First-principles data

| Formula | Case | Theory | Remark | Principal ⁷³Ge hyperfine value (smallest in size) [MHz] | Principal ⁷³Ge hyperfine value (middle in size) [MHz] | Principal ⁷³Ge hyperfine value (largest in size) [MHz] |
|---|---|---|---|---|---|---|
| diamond-cubic Ge | nearest-neighbor N$_{\mathrm{Ge}}$–Ga$_{\mathrm{Ge}}$ pair, at the measured lattice, charge -1, spin 1/2, about C3v symmetry, nucleus: Ge with 4 Ge at 2.45 to 2.48 Å, 4.21 Å from the atom with the most spin, mean of 6 alike | DFT-HSE06 | the cell is far too small for this state; sensitive to the k-mesh; rough, as it's sensitive to the k-mesh; the isotropic part lacks core polarization | -19.8 | -20.3 | -21.9 |
| rutile GeO$_{2}$ | nearest-neighbor V$_{\mathrm{O}}$–N$_{\mathrm{O}}$ pair, charge 0, spin 1/2, about C2v symmetry, nucleus: Ge with 1 N at 1.80 Å and 4 O at 1.82 to 1.93 Å, 3.65 Å from the atom with the most spin, mean of 2 alike | DFT-HSE06 | this charge is never the stable one; the isotropic part lacks core polarization | -61.3 | -61.4 | -73.2 |
| zinc-blende SiGe | Fe$_{\mathrm{Si}}$, an ordered alloy, charge -1, spin 5/2, about Td symmetry, nucleus: Ge with 4 Si at 2.39 to 2.40 Å, 6.06 Å from the atom with the most spin, mean of 12 alike | DFT-HSE06 | the ground state is unsure; the isotropic part lacks core polarization | -1.02 | -1.05 | -1.63 |